Simulation summary

PET-OMAD-S (machine-learned potential) run on Ag2BrCl in P4/mmm finished: bulk modulus B = 52 GPa
SevenNet-l3i5 (machine-learned potential) run on ThCo2Sn2 (100) surface in P4/nmm, 4.4 Å thin film finished: surface energy γ = 0.92 J m⁻²
LDA run on Hf2CN in P4/mmm finished: calculated band gap = 0.00 eV
r²SCAN run on zinc-blende InP (110) surface in F-43m, 6.2 Å thin film finished: ionization energy = 5.39 eV [expt.: ionisation energy = 5.69 eV ((110) face, photothreshold)]